[r2SCAN] amorphous Ga2O3 (a-Ga2O3), Ga atom (bonded to 6 O; to 5 O without the defect; 3.97 Å from the defect) at an O vacancy (charge 0; the missing O was bonded to 3 Ga; nearest metals Ga at 1.7 Å, Ga at 1.9 Å, Ga at 3.1 Å, Ga at 3.2 Å and Ga at 3.7 Å) (remark: not checked against measurements; a learned potential made the glass; includes a lasting rearrangement of the glass; with the core hole its sign may differ): initial-state gallium 1s core-electron binding energy minus its mean value in the film without defects = -0.27 eV, Ga 1s BE shift (initial state only, same atom, defective minus pristine) = -0.15 eV